Crystal; Method; Shortest interfacial Zr–Al bond, adsorbate Zr to surface Al [Å]; Shortest interfacial C–Al bond, adsorbate C to surface Al [Å]; Shortest interfacial O–Al bond, adsorbate O to surface Al [Å]; d_max(Zr-C) within the adsorbate [Å]; Longest C–C bond in the adsorbed species [Å]; Zr–O bond distance in the adsorbate [Å]
Zr(CH3O)(MeCp)2(CH2) adsorbed on Al-terminated D023-ZrAl3(110); rev-vdW-DF2; 3.05; 2.04; 1.88; 2.62; 1.50; 2.23